First-principles data

Task: estimate the r²SCAN+D3(BJ) result for C4H20B4Cl2N2O6 (space group P-1).
Answer: theoretical smallest direct gap 4.366 eV

Q: What does LDA give for SbNS2F6 (space group C2/m) (under 2 GPa)?
A: The theoretical smallest direct gap is 2.224 eV.